formula, space group, case, theory, remark, result
α-cristobalite SiO2(101) with 4.9 Cl per nm², -, "reaction BuSH → SBu* + H* (by S-H scission, opening one of the surface's Si-O bonds; BuSH = butanethiol), 1.63 nm² cell", HSE06-D3(BJ)//r2SCAN+rVV10, not checked against measurements, "reaction energy before product desorption, relative to the separated reactants 0.91 eV"
rhombohedral Y4Rh9Si5 (yttrium rhodium silicide), R-3m, DFT-r2SCAN optimised crystal structure, r2SCAN+SOC, -, average carrier speed at the Fermi level 4.37 ×10⁵ m/s
single Mo atom on unsupported pristine monolayer hexagonal BN at 6% equibiaxial tensile strain, -, -, RPBE on r2SCAN+rVV10 geometries, the same calculation in r2SCAN+rVV10 missed its lab check, "maximum binding energy over all sites, relative to the free atom (positive = bound) -0.10 eV; transition-state energy for penetration relative to the free atom 3.52 eV"
Ca3TlN, Pm-3m, r2SCAN structure, r2SCAN + Boltzmann transport with a constant relaxation time, this method missed its lab check on Hall coefficients for a constant mean free path; the mean Hall coefficient's sign depends on the scattering that is assumed, weak-field ordinary Hall coefficient at 295 K 2.82 ×10⁻¹⁰ m³/C
cubic boron nitride (BN), F-43m, "P_i, q = +1, n_def = 1 × 10²⁰ cm⁻³, no scattering by free carriers", r2SCAN + T-matrix and Boltzmann transport, this method missed its lab check on dopants that give free carriers; the defect's scattering is probably a little low, lattice thermal conductivity at 300 K with defect scattering from force-constant changes only (defect mass neglected) 283 W m-1 K-1
4H-carborundum, P63mc, "O_C-B_Si pair, 4H polytype, charge 0, spin 1/2, on the hexagonal site of C and the quasi-cubic site of Si, about Cs symmetry, nucleus: Si with 4 C at 1.88 to 1.90 Å, 2.64 Å from the atom with the most spin, mean of 2 alike", HSE06, the isotropic part lacks core polarization, Fermi-contact hyperfine coupling a for silicon-29 -41.3 MHz; anisotropic ²⁹Si hyperfine constant b (A∥ = a + 2b) -1.72 MHz
Si-N bond scission by aqueous H3PO4 in Si(NH2)(OH)2-N(SiH3)2 (a model cluster for Si3N4), -, "3 extra explicit H2O, [etchant] = 1 M, associative pathway", ωB97M-V/SMD//B3LYP-D4, this method missed its lab check, ΔE_elec of the product complex vs. separated reactants -91.7 kJ/mol
Cl atom adsorbed on the surface of a freestanding 1T-ZrS2 monolayer, -, -, rev-vdW-DF2, -, thermodynamically stable charge state with the Fermi level at mid-gap -1 e